Calculated properties

At the r2SCAN level, the (010) face of orthorhombic YGe2 (space group Cmmm, #65) shows a surface energy of 0.58 J/m2.
According to HSE06, rhombohedral Ca2PCl (space group R-3m, #166) has a computed band gap of 2.22 eV.
According to PBEsol, ScZr2N3 (space group Immm) has a logarithmic mean energy of the phonons that couple of 38.7 meV, a London penetration depth without defects of 34 nm, a coherence length without defects of 441 nm, a spread of the superconducting gap over the Fermi surface of 57 % and a product of λ and the phonons' mean square energy of 991 meV².
According to PBE0, monoclinic Ca2Cu2HfS5 (space group C2/m, #12) has a computed least direct gap of 2.03 eV, a computed band gap with spin-orbit coupling of 1.80 eV, a density of 4.64 g/cm³ and an energy above competing phases of 27 meV/atom.
According to r2SCAN, monoclinic Mn3PdS6 (space group C2/m, #12) (temperature: 300) has a share of the heat-carrying phonons' scattering that is by four-phonon collisions at 300 K by the Boltzmann equation in r2SCAN of 14.4 % and a free path beyond which half of the heat is carried at 300 K by the Boltzmann equation in r2SCAN of 9.6 nm.
At the r2SCAN level, monoclinic lanthanum diphosphide (space group Cc, #9) shows a net magnetic moment of 0.00 μB/atom.
According to r2SCAN, the (010) face of orthorhombic Mn5Al (space group Cmmm, #65) has a surface energy of 1.90 J/m2.
At the r²SCAN+U level, monoclinic CuMnO2 shows a lowest optical vibration at Γ of 120 cm⁻¹.
According to r2SCAN, rhombohedral BaHgO2 (space group R-3m, #166) has an electronic permittivity by r2SCAN of 3.43.
According to r2SCAN, hexagonal Ta3AlB8 (space group P6/mmm, #191) has a width of the hyperbolic range of photon energy of 0.00 eV, a chroma C* of 7, a lightness L* of 80, a redness a* of 3, a yellowness b* of 7 and a least plasma energy over polarisations of 4.99 eV.
According to HSE06, CuPS (space group Pnma) has a computed least direct gap of 0.74 eV.
At the time-dependent r²SCAN level, cubic Cu6FeSnS8 (space group F-43m, #216) shows a main peak of electron energy loss by TDDFT of 19.9 eV.
According to r2SCAN, orthorhombic ordered CuTe0.25S0.75 (space group Pmn21, #31) has a free path beyond which half of the heat is carried at 300 K by the Boltzmann equation in r2SCAN of 47.4 nm and a share of the heat-carrying phonons' scattering that is by four-phonon collisions at 300 K by the Boltzmann equation in r2SCAN of 20.6 %.
According to HSE06, monoclinic Dy2(CN2)3 (space group C2/m, #12) (remark: 4f levels left out) has a computed least direct gap of 3.77 eV.
According to r²SCAN+rVV10, monoclinic AgAlTeS (space group Cc, #9) has a shear modulus of 18 GPa and a Young's modulus of 49 GPa.
At the r2SCAN level, monoclinic Zn3Ga2Se6 (space group Cm, #8) (temperature: 300, grain: 20) shows a lattice thermal conductivity along c at 300 K by the Boltzmann equation in r2SCAN of 7.19 W/(m K).
At the r²SCAN+rVV10 level, tetragonal Mg2HgZnTe4 (space group I-42m, #121) shows a density of 5.30 g/cm³, an energy above competing phases of 14 meV/atom and a cohesive energy of 2.68 eV/atom.
According to r2SCAN, the (10-10) surface of kotulskite (PdTe) (space group P63/mmc) has a surface energy of 0.47 J/m2.
According to r²SCAN+rVV10, orthorhombic RbCu2TaSe4 (space group Ama2, #40) has a net magnetic moment of 0.00 μB/atom.
According to r2SCAN, the (10-11) face of trigonal PrZn2P2 (space group P-3m1, #164) has a surface energy of 0.63 J/m2.
At the HSE06 with independent particles level, rhombohedral LaSc(BO3)2 (space group R-3, #148) (wavelength: 589) shows an absorption coefficient at 589 nm on HSE06's bands of 0 per μm, an electronic permittivity by independent particles on HSE06's bands of 3.13 and a Abbe number on HSE06's bands of 55.4.
According to r²SCAN, from the optical spectrum, tetragonal Mo9NiSi6 (space group I-42m, #121) has a plasma energy of the free electrons of 2.20 eV.
At the the bands' velocities (r²SCAN, with PBEsol's spin-orbit correction) level, ZrTa4N (space group I4/mmm) (spin-orbit: if heavy) shows a plasma energy in r2SCAN, with any correction for spin-orbit coupling of 5.16 eV.
According to the Boltzmann equation for a metal (on r²SCAN's electron-phonon coupling, with PBEsol's spin-orbit correction), rhombohedral HfZrCN (space group R3m, #160) has a mean free path of electrons at 300 K in r2SCAN, with any correction for spin-orbit coupling of 9.1 nm, a phonon-limited resistivity at 300 K of 12.04 μΩ cm, a resistivity at 300 K of a square wire 8 nm wide in r2SCAN, with any correction for spin-orbit coupling of 25.9 μΩ cm, a Drude lifetime of the electrons at 300 K in r2SCAN, with any correction for spin-orbit coupling of 9.1 fs, a ratio of the highest to the lowest resistivity by direction in r2SCAN, with any correction for spin-orbit coupling of 1.07 and a phonon-limited resistivity at 300 K along the best direction in r2SCAN, with any correction for spin-orbit coupling of 11.78 μΩ cm.